DFT results

formula & space group & theory & calculated direct band gap [eV] \\
\hline
ScRbO2 & R-3m & evGW0@PBEsol & 2.825 \\